VTi2Te6 (C2/m)
functional: r2SCAN+rVV10
electrons per atom (filled shells, Ti 3d): 2.8
band centre from the Fermi level (filled shells, Ti 3d): -2.20 eV
electrons per atom (filled shells, V 3d): 3.9
band centre from the Fermi level (filled shells, V 3d): -1.61 eV
electrons per atom (filled shells, Te 5s): 1.8
band centre from the Fermi level (filled shells, Te 5s): -11.05 eV

HfBa2O4 (I4/mmm)
functional: r2SCAN + SOC
valence spin splitting: 0.00 meV
valence spin splitting coefficient α: 0.00 eV Å
conduction spin splitting: 0.00 meV
conduction spin splitting coefficient α: 0.00 eV Å

C15H13Cl3EuN3O (P-1)
functional: r2SCAN+rVV10
net moment: 0.17 μB/atom

TiCu2SrS4 (I222)
functional: HSE06
calculated band gap: 1.29 eV